We ran PBE on KNaSbNbO6 (space group F-43m, no. 216) (+3% biaxial strain in the (110) plane, other dimensions held) and found that its mean NN distance is 2.184 Å, its shortest O–X distance (X in the first shell) is 2.016 Å and its longest O bond length in the first coordination shell is 2.080 Å.
When TiC (space group Fm-3m, no. 225) (on the lattice of HfC) is calculated with PBEsol, the mean NN distance is 2.309 Å and the average of the 6 shortest interatomic distances from the Ti site is 2.309 Å.